{"formula": "CoCu", "sg": "P4/nmm, no. 129", "xc": "EAM (force field)", "lowest optical phonon at the zone centre (negative if imaginary) [cm⁻¹]": 128.4}
{"formula": "fluorite-type PtGa2", "sg": "Fm-3m, no. 225", "case": "+1.6% (001) biaxial strain, out-of-plane dimension fixed", "xc": "r2SCAN", "lowest optical phonon at the zone centre (negative if imaginary) [cm⁻¹]": 149.6}
{"formula": "V2TaNbO8", "sg": "C222", "xc": "SevenNet-0 (machine-learned potential)", "lowest optical phonon at the zone centre (negative if imaginary) [cm⁻¹]": 65.51}
{"formula": "cuprite (Cu2O)", "xc": "PBE+D3", "lowest optical phonon at the zone centre (negative if imaginary) [cm⁻¹]": 55.34}
{"formula": "alpha-Ti", "sg": "P63/mmc, no. 194", "case": "[1-100] axis strained uniaxially by +1.5%", "xc": "r2SCAN", "lowest optical phonon at the zone centre (negative if imaginary) [cm⁻¹]": 148.6}
{"formula": "Li2Pd", "sg": "P6/mmm", "xc": "PBE", "lowest optical phonon at the zone centre (negative if imaginary) [cm⁻¹]": -113.2}
{"formula": "alpha-Zr", "case": "+1% (10-10) biaxial strain", "xc": "EAM (force field)", "lowest optical phonon at the zone centre (negative if imaginary) [cm⁻¹]": 85.36}
{"formula": "MnCo2Ge", "sg": "Fm-3m", "xc": "r2SCAN", "lowest optical phonon at the zone centre (negative if imaginary) [cm⁻¹]": 222.1}
{"formula": "AuCuSnBi", "sg": "P3m1, no. 156", "case": "+1% (11-20) biaxial strain", "xc": "SevenNet-l3i5 (machine-learned potential)", "lowest optical phonon at the zone centre (negative if imaginary) [cm⁻¹]": 49.46}
{"formula": "Tm", "sg": "P63/mmc, no. 194", "xc": "PET-OMat-S (machine-learned potential)", "lowest optical phonon at the zone centre (negative if imaginary) [cm⁻¹]": 64.60}
{"formula": "lonsdaleite-type Sn", "xc": "PET-OMAD-S (machine-learned potential)", "lowest optical phonon at the zone centre (negative if imaginary) [cm⁻¹]": 26.79}
{"formula": "ordered Zr0.5Hf0.5N", "sg": "P-6m2, no. 187", "xc": "PBE", "lowest optical phonon at the zone centre (negative if imaginary) [cm⁻¹]": 147.4}
{"formula": "Ba2ZrSnO6", "sg": "Fm-3m, no. 225", "xc": "PBE", "lowest optical phonon at the zone centre (negative if imaginary) [cm⁻¹]": 41.55}
{"formula": "ordered W0.5Mo0.5SeTe", "sg": "P3m1, no. 156", "case": "+2.25% (0001) biaxial strain", "xc": "rVV10", "lowest optical phonon at the zone centre (negative if imaginary) [cm⁻¹]": 13.85}
{"formula": "Sc3Fe2AlO9", "sg": "Cmmm, no. 65", "xc": "PET-OMat-S (machine-learned potential)", "lowest optical phonon at the zone centre (negative if imaginary) [cm⁻¹]": -267.4}
{"formula": "ordered ZnS0.5Se0.5", "sg": "P3m1, no. 156", "case": "+2% (0001) biaxial strain, out-of-plane dimension fixed", "xc": "SevenNet-0 (machine-learned potential)", "lowest optical phonon at the zone centre (negative if imaginary) [cm⁻¹]": 68.05}
{"formula": "ordered AlP0.25As0.75", "sg": "Pmm2, no. 25", "xc": "PET-MAD-S 1.6+D3(BJ) (machine-learned potential)", "lowest optical phonon at the zone centre (negative if imaginary) [cm⁻¹]": 88.80}
{"formula": "Ba2PbSn3O9", "sg": "P4/mmm, no. 123", "xc": "PBE", "lowest optical phonon at the zone centre (negative if imaginary) [cm⁻¹]": -79.38}
{"formula": "LaIn2N3", "sg": "P-3m1, no. 164", "xc": "PET-OMAD-S (machine-learned potential)", "lowest optical phonon at the zone centre (negative if imaginary) [cm⁻¹]": 61.58}
{"formula": "CdI2-type PtSe2", "case": "[1-100], [0001] shear strain component = +1.5%", "xc": "rev-vdW-DF2", "lowest optical phonon at the zone centre (negative if imaginary) [cm⁻¹]": 164.1}
{"formula": "MgZnO2", "sg": "R-3m", "xc": "PBEsol", "lowest optical phonon at the zone centre (negative if imaginary) [cm⁻¹]": 164.4, "mean electronic relative permittivity": 4.031, "long-wavelength refractive index (mean over directions)": 2.008, "birefringence (extraordinary less ordinary index)": -0.018}
{"formula": "Pd2Si", "sg": "Fm-3m, no. 225", "xc": "PBEsol", "lowest optical phonon at the zone centre (negative if imaginary) [cm⁻¹]": 192.7}
{"formula": "La2ScFeO6", "sg": "P4/mmm, no. 123", "xc": "MACE-MPA-0 (machine-learned potential)", "lowest optical phonon at the zone centre (negative if imaginary) [cm⁻¹]": -131.4}
{"formula": "Na2CdSi", "sg": "F-43m, no. 216", "xc": "LDA", "remark": "doubtful", "lowest optical phonon at the zone centre (negative if imaginary) [cm⁻¹]": 140.2}